First-principles data

Zr₃Ti₆SbO₂₀ in P2 by DFT (r2SCAN) => shear elastic modulus 81 GPa, elastic modulus (E) 212 GPa
ullmannite-type BiIrS by r²SCAN+rVV10 => shear elastic modulus 84 GPa, elastic modulus (E) 211 GPa
La₃Be₂B₄ in P3̄m1 by r²SCAN+rVV10 => shear elastic modulus 35 GPa, elastic modulus (E) 94 GPa
PtZnSi in F4̄3m by DFT (r2SCAN) => shear elastic modulus 16 GPa, elastic modulus (E) 45 GPa
germanium monosulfide (GeS) in P3m1 by r²SCAN+rVV10 => shear elastic modulus 15 GPa, elastic modulus (E) 37 GPa
CsNa₂VS₄ in I4̄2m by DFT (r2SCAN) => shear elastic modulus 9 GPa, elastic modulus (E) 24 GPa
Sr₈Co₁₅MoO₃₂ in Pm by r²SCAN+U => shear elastic modulus 40 GPa, elastic modulus (E) 104 GPa
Ta₉In₃N₄ in P6₃/mcm by DFT (r2SCAN) => shear elastic modulus 108 GPa, elastic modulus (E) 276 GPa
RbHf₅N₆ in P6̄m2 by DFT (r2SCAN) => shear elastic modulus 114 GPa, elastic modulus (E) 284 GPa
Pb₅Tc₂O₁₂ in C2/c by DFT (r2SCAN) => shear elastic modulus 6 GPa, elastic modulus (E) 16 GPa
Zr₅Ti₇O₂₄ in Pc by DFT (r2SCAN) => shear elastic modulus 70 GPa, elastic modulus (E) 186 GPa
K3SrCaY3Mn4O16 in Cm by DFT (r2SCAN) => shear elastic modulus 60 GPa, elastic modulus (E) 154 GPa
Ta₂BS₂ in R3̄m by DFT (PBEsol) => shear elastic modulus 44 GPa, elastic modulus (E) 107 GPa
Y₃O₂ in Immm by DFT (r2SCAN) => shear elastic modulus 59 GPa, elastic modulus (E) 151 GPa
Zr₂TiTe₂ in I4/mmm by r²SCAN+rVV10 => shear elastic modulus 32 GPa, elastic modulus (E) 80 GPa
barium tungstate (BaWO₄) in P2₁/c by DFT (r2SCAN) => shear elastic modulus 33 GPa, elastic modulus (E) 84 GPa
RuO4 in I-43m by DFT (r2SCAN) => shear elastic modulus 3 GPa, elastic modulus (E) 9 GPa
NaSr₁₄B₅N₁₅ in P4/m by DFT (r2SCAN) => shear elastic modulus 18 GPa, elastic modulus (E) 50 GPa
Sr₄AcAsSe₄ in I4/m by r²SCAN+rVV10 => shear elastic modulus 32 GPa, elastic modulus (E) 79 GPa
Sc6Hf2N7 in P-1 by DFT (r2SCAN) => shear elastic modulus 155 GPa, elastic modulus (E) 369 GPa
AuBeAl in F4̄3m by DFT (r2SCAN) => shear elastic modulus 17.8 GPa, elastic modulus (E) 50.8 GPa
Pd₃Te₂ in R32 by DFT (r2SCAN) => shear elastic modulus 33 GPa, elastic modulus (E) 88 GPa
ThAl₂ in I4₁/amd by DFT (r2SCAN) => shear elastic modulus 63 GPa, elastic modulus (E) 154 GPa
W2NiPt3 in Pm by DFT (r2SCAN) => shear elastic modulus 108 GPa, elastic modulus (E) 289 GPa